Computed values

formula & case & theory & remark & result \\
\hline
missing O atom with 2 H atoms added, near the boundary of monoclinic HfO$_{2}$(001) on amorphous SiO$_{2}$ & in the amorphous SiO$_{2}$, 2.0 Å away from interface 1 & HISS & one site in one model; a nearby site is lower; a lower state of another sort isn't counted; not checked against measurements & binding energy (positive if bound) relative to 2 free H atoms (charge 0 before and after) 5.06 eV; binding energy (positive if bound) relative to 2 free H atoms (Fermi level at the CBM of monoclinic HfO2) 5.06 eV \\
O-vacancy–2H complex near the interface of a SiO$_{2}$ overlayer on the polar GaN faces & amorphous SiO$_{2}$ on GaN(0001) (Ga face), interface no. 1, 0.7 Å from the interface into the SiO$_{2}$ & HISS & one site in one model; the passivant doesn't stay bonded at the defect; not checked against measurements & binding energy (positive if bound) relative to 2 free H atoms (Fermi level at the VBM of GaN) 7.91 eV \\
a Ga vacancy with added 2 H near the interface of amorphous Al2O3 on amorphous InGaZnO4 & 2.2 Å into the amorphous InGaZnO4 from interface 1 & hybrid DFT (HSE06) & one site in one model; includes a wider rearrangement of the stack; not checked against measurements & binding energy (positive if bound) relative to 2 free H atoms (charge +3 before and after) 8.31 eV; binding energy (positive if bound) relative to 2 free H atoms (charge +2 before and after) 8.36 eV; binding energy (positive if bound) relative to 2 free H atoms (charge +1 before and after) 8.62 eV; binding energy (positive if bound) relative to 2 free H atoms (charge 0 before and after) 8.16 eV; binding energy (positive if bound) relative to 2 free H atoms (Fermi level at mid-gap of amorphous InGaZnO4) 8.62 eV \\
an O vacancy with added 2 H near the interface of amorphous SiO2 on amorphous InGaZnO4 & 3.1 Å into the amorphous InGaZnO4 from interface 2 & hybrid DFT (HSE06) & one site in one model; a lower structure may be missing; not checked against measurements & binding energy (positive if bound) relative to 2 free H atoms (charge +2 before and after) 5.68 eV \\
O vacancy with added 2 H near the interface of amorphous Al2O3 on ZnO(11-20) & 0.5 Å deep in ZnO, measured from interface 1 & HISS & one site in one model; the passivant doesn't stay bonded at the defect; a nearby site is lower; a lower state of another sort isn't counted; not checked against measurements & binding energy (positive if bound) relative to 2 free H atoms (Fermi level at the VBM of ZnO) 10.24 eV; binding energy (positive if bound) relative to 2 free H atoms (Fermi level at mid-gap of ZnO) 6.80 eV \\
V_O + 2 H near the a-ZrO$_{2}$/a-SiO$_{2}$ interface & in the amorphous ZrO$_{2}$, 0.3 Å away from interface 1 & HISS & one site in one model; a lower structure may be missing; the passivant doesn't stay bonded at the defect; a nearby site is lower; a lower state of another sort isn't counted; an unsure charge correction; not checked against measurements & binding energy (positive if bound) relative to 2 free H atoms (Fermi level at the VBM of amorphous ZrO2) 11.27 eV; binding energy (positive if bound) relative to 2 free H atoms (Fermi level at mid-gap of amorphous ZrO2) 5.41 eV \\
(V_O + 2H) defect near the interface of amorphous Al$_{2}$O$_{3}$ with a MoS$_{2}$ monolayer & in the amorphous Al$_{2}$O$_{3}$, 1.5 Å away from interface 1 & r²SCAN+rVV10 & one site in one model; includes a wider rearrangement of the stack; a lower structure may be missing; not checked against measurements & binding energy (positive if bound) relative to 2 free H atoms (charge +2 before and after) 4.57 eV; binding energy (positive if bound) relative to 2 free H atoms (Fermi level at the CBM of monolayer MoS2) 4.57 eV \\
an S vacancy with added 2 H near the interface of amorphous HfO2 on monolayer WS2 & 1.5 Å into the monolayer WS2 from interface 1 & r²SCAN+rVV10 & one site in one model; its depth differs with its charge; not checked against measurements & binding energy (positive if bound) relative to 2 free H atoms (charge 0 before and after) 5.43 eV \\
near-interface O vacancy complexed with 2 H atoms at o-Hf$_{0.5}$Zr$_{0.5}$O$_{2}$(100)/a-Al$_{2}$O$_{3}$ & in the amorphous Al$_{2}$O$_{3}$, 0.0 Å away from interface 1 & DFT (r2SCAN) & one site in one model; not checked against measurements & binding energy (positive if bound) relative to 2 free H atoms (charge +1 before and after) 4.43 eV; binding energy (positive if bound) relative to 2 free H atoms (charge 0 before and after) 5.77 eV; binding energy (positive if bound) relative to 2 free H atoms (charge -1 before and after) 5.78 eV; binding energy (positive if bound) relative to 2 free H atoms (Fermi level at the CBM of orthorhombic Hf0.5Zr0.5O2) 5.77 eV \\
V_O + 2 H near the a-La$_{2}$O$_{3}$/a-HfO$_{2}$ interface & in the amorphous HfO$_{2}$, 0.5 Å away from interface 1 & hybrid DFT (HSE06) & one site in one model; a lower structure may be missing; includes a wider rearrangement of the stack; not checked against measurements & binding energy (positive if bound) relative to 2 free H atoms (charge +2 before and after) 5.54 eV; binding energy (positive if bound) relative to 2 free H atoms (Fermi level at mid-gap of amorphous La2O3) 5.54 eV \\
N vacancy with 2 H atoms added near the interface between Al$_{2}$O$_{3}$ and GaN(0001) & in the GaN, 1.5 Å away from interface 1 with Al$_{2}$O$_{3}$, gallium face (0001) & hybrid DFT (HSE06) & one site in one model; the defect moves or rebonds away from this site; includes a wider rearrangement of the stack; the passivant doesn't stay bonded at the defect; its depth differs with its charge; not checked against measurements & binding energy (positive if bound) relative to 2 free H atoms (charge +3 before and after) 3.80 eV; binding energy (positive if bound) relative to 2 free H atoms (Fermi level at the VBM of GaN) 6.61 eV; binding energy (positive if bound) relative to 2 free H atoms (Fermi level at mid-gap of GaN) 3.80 eV \\
O vacancy with added 2 H near the interface of amorphous Al2O3 on SnO(001) & in the amorphous Al$_{2}$O$_{3}$, 1.1 Å away from interface 1 & r²SCAN+rVV10 & one site in one model; not checked against measurements & binding energy (positive if bound) relative to 2 free H atoms (charge 0 before and after) 5.96 eV; binding energy (positive if bound) relative to 2 free H atoms (Fermi level at the VBM of SnO) 5.96 eV; binding energy (positive if bound) relative to 2 free H atoms (Fermi level at mid-gap of SnO) 5.96 eV; binding energy (positive if bound) relative to 2 free H atoms (Fermi level at the CBM of SnO) 5.96 eV \\
O vacancy with added 2 H near the interface of SiO2 on the polar faces of 4H-SiC & depth 0.7 Å from interface 2 into amorphous SiO$_{2}$, 4H-SiC C face (000$\bar{1}$) & DFT (r2SCAN) & one site in one model; not checked against measurements & binding energy (positive if bound) relative to 2 free H atoms (charge 0 before and after) 6.65 eV; binding energy (positive if bound) relative to 2 free H atoms (Fermi level at the VBM of 4H-SiC) 6.65 eV; binding energy (positive if bound) relative to 2 free H atoms (Fermi level at mid-gap of 4H-SiC) 6.65 eV; binding energy (positive if bound) relative to 2 free H atoms (Fermi level at the CBM of 4H-SiC) 6.65 eV \\
O vacancy with added 2 H near the interface of Hf0.5Zr0.5O2/SiO2 on Si(001) & at 0.1 Å from interface 2 into a-Hf$_{0.5}$Zr$_{0.5}$O$_{2}$ (first SiO$_{2}$/a-Hf$_{0.5}$Zr$_{0.5}$O$_{2}$ interface) & DFT (r2SCAN) & one site in one model; the defect moves or rebonds away from this site; includes a wider rearrangement of the stack; a lower state of another sort isn't counted; a lower structure may be missing; not checked against measurements & binding energy (positive if bound) relative to 2 free H atoms (charge +2 before and after) 4.75 eV; binding energy (positive if bound) relative to 2 free H atoms (Fermi level at the VBM of Si) 4.77 eV; binding energy (positive if bound) relative to 2 free H atoms (Fermi level at mid-gap of Si) 5.53 eV \\
V_Si + 2 H near the HfSiO$_{4}$/Si(001) interface & 3.1 Å inside the Si from interface 1, where its top (001) surface meets HfSiO$_{4}$ & hybrid DFT (HSE06) & one site in one model; includes a wider rearrangement of the stack; the defect moves or rebonds away from this site; not checked against measurements & binding energy (positive if bound) relative to 2 free H atoms (charge 0 before and after) 5.03 eV; binding energy (positive if bound) relative to 2 free H atoms (charge -1 before and after) 5.02 eV; binding energy (positive if bound) relative to 2 free H atoms (Fermi level at the VBM of Si) 5.03 eV; binding energy (positive if bound) relative to 2 free H atoms (Fermi level at mid-gap of Si) 5.03 eV; binding energy (positive if bound) relative to 2 free H atoms (Fermi level at the CBM of Si) 5.03 eV \\
V_O + 2 H near the a-La$_{2}$O$_{3}$/a-SiO$_{2}$ interface & in the amorphous SiO$_{2}$, 1.6 Å away from interface 1 & DFT (r2SCAN) & one site in one model; the defect moves or rebonds away from this site; the passivant doesn't stay bonded at the defect; its depth differs with its charge; not checked against measurements & binding energy (positive if bound) relative to 2 free H atoms (charge +2 before and after) 4.60 eV \\